First-principles data

According to r2SCAN ΔSCF, an O atom (of a hydroxyl; neighbours Ga at 1.92 Å (which has 4 O), In at 2.21 Å (6 O), Zn at 2.29 Å (5 O); H at 0.982 Å; 0.98 Å from the defect) at interstitial H (charge +1; as a hydroxyl; nearest metals Zn at 2.2 Å, Ga at 2.3 Å, In at 2.4 Å, In at 2.6 Å and Zn at 2.7 Å) in amorphous-phase InGaZnO₄ (remark: a learned potential made the glass; without the cell's charged background, about 0.2 eV higher per unit of positive charge) has a ΔEB(O 1s) with respect to the pristine-film O average of 1.94 eV.